Computed values

formula  symmetry  case  theory  G0W0 quasiparticle lifetime of electrons 2 eV above the Fermi level [fs]  hot-electron inelastic mean free path at 2 eV calculated with G0W0 [nm]  τh at 2 eV (G₀W₀) [fs]  inelastic scattering length of holes at 2 eV in the G0W0 approximation [nm]  hot-electron inelastic mean free path at 5 eV calculated with G0W0 [nm]
orthorhombic Pt5Si3  Fmmm  start: r²SCAN  G₀W₀@r²SCAN  13.1  9.4  13.1  5.1  1.6